compound	case	method	remark	quadrupole coupling C_Q of ¹⁷O [MHz]
amorphous mixed oxide of indium, gallium and zinc in the atomic proportions 3:1:2	O atom (bonded to 1 In, 1 Ga and 2 Zn; 2.83 Å from the defect) at interstitial H (charge +1; as a hydroxyl; nearest metals Zn at 2.3 Å, Zn at 2.3 Å, Zn at 2.5 Å, In at 2.6 Å and In at 2.7 Å)	LAK on r²SCAN geometries	such values missed their lab check; a learned potential made the glass	-3.05
amorphous InGaZnO4 of low density (4.75 g/cm³)	O atom (bonded to 2 In and 1 Ga; 3.25 Å from the defect) at an O vacancy (charge 0; the missing O was bonded to 1 In and 2 Zn; nearest metals In at 2.0 Å, Zn at 2.2 Å, Zn at 2.6 Å, Ga at 3.1 Å and Ga at 3.3 Å)	HSE06 on r²SCAN geometries	such values missed their lab check; a learned potential made the glass; includes a lasting rearrangement of the glass; the sign means little, as η is near 1	3.75
amorphous mixed oxide of indium, gallium and zinc in the atomic proportions 2:1:1	O atom (bonded to 1 In and 2 Ga; 2.84 Å from the defect) at interstitial H (charge -1; as a hydroxyl; nearest metals Ga at 2.4 Å, In at 2.7 Å, In at 2.7 Å, In at 2.8 Å and In at 2.8 Å)	HSE06 on r²SCAN geometries	such values missed their lab check; a learned potential made the glass; metals trap two of the electrons, and in HSE06 such forms are almost never as stable as charge +1	3.62
amorphous In-Ga oxide (In:Ga = 1:1)	O atom (bonded to 2 In and 1 Ga; 3.33 Å from the defect) at an O vacancy (charge 0; the missing O was bonded to 2 In and 1 Ga; nearest metals Ga at 1.7 Å, In at 1.9 Å, In at 2.0 Å, Ga at 3.7 Å and In at 3.7 Å)	HSE06 on r²SCAN geometries	such values missed their lab check; a learned potential made the glass; the structure isn't a minimum in HSE06	4.09